According to MACE-MPA-0 (machine-learned potential), NbNiSn (F-43m) has a longitudinal speed of sound in a polycrystal of 5.702 km/s, a transverse speed of sound in a polycrystal of 3.057 km/s and an elastic Debye temperature of 388.5 K.
According to HSE06+D3, the Si(O) defect in CdI2-type NiO2 (1 in 18) has a computed widest gap near the Fermi level of 1.790 eV and a computed gap between filled and empty levels of 1.790 eV.
According to HSE06, Al8HfIrTi (I4/mmm) has a density of states within about 0.4 eV of the Fermi level of 0.326 states/eV per atom and an energy of mixing from Hf2IrAl8 and Ti2IrAl8 in the P4/mmm structure of 5.345 meV/atom.
At the HISS level, BaCa2P2(10-11) surface (P-3m1) (10.8 Å film) shows a computed band gap of 2.4 eV.
At the HSE06 level, the (110) surface of Ta3Pt4 (I4/mmm) (7.1 Å film) shows a computed band gap of 0.0 eV.
According to r²SCAN+D3(BJ), the (100) surface of NaLaTiO4 (P4/nmm) (9.4 Å film) has a computed band gap of 2.9 eV.
According to PBEsol, the Cr(V) defect (site 3 of 3) in O8SnV3 (P1) (1 in 9) (remark: doubtful: it relaxed to a cell whose proportions differ from the given one's by over 8%) has a density of states within about 0.4 eV of the Fermi level of 0.354 states/eV per atom, a spin polarisation near the Fermi level of 71.40 %, a net spin moment of the cell of 10 μB and a largest spin moment on one atom of 2.274 μB.
At the HSE03 level, Cd2MgSe5Zn2(11-20) surface (R3m) (6.2 Å film) shows an ionization potential of 6.2 eV.